Within a mean-field microkinetic model on optB88-vdW//rev-vdW-DF2 (worse than guessing on published processes), Ir growth on Ir(111) by thermal ALD, half-cycle A: Ir(CH2CHCH2)(CO)3, half-cycle B: H2 (doses: 10 Pa for 2 s then 100 Pa for 10 s, with 5 s purges) (remark: this model missed its lab check; the model has no sink for the precursor's carbon, so any that stays limits growth; unlimited, CVD-like growth from an endless supply of gas, with solid C favoured) is found to have a net per-cycle Ir growth at 300 °C of 23 atoms/nm² and a net per-cycle Ir growth at 400 °C of 1400 atoms/nm².